Simulation summary

cleavage of the SeI₂–I bond in gas-phase SeI₃
functional: r2SCAN-D4//ωB97X-D3(BJ)
remark: not checked against measurements
bond dissociation energy at 0 K: 0.71 eV